Q: What does HSE06 with spin-orbit coupling give for Bi₂O₆S (space group C2/c)?
A: The computed E_gap is 3.4 eV.

Task: estimate the r2SCAN meta-GGA result for AlCoFe₆ (space group R-3m).
Answer: magnetic moment per atom 2.1 μB per atom

Task: estimate the G0W0 with spin-orbit coupling result for Ge₂TeS (space group P2₁/m).
Answer: computed E_gap 1.0 eV

Task: estimate the r2SCAN meta-GGA result for LiSrN (space group P42/mmc).
Answer: V/N 18 Å3/atom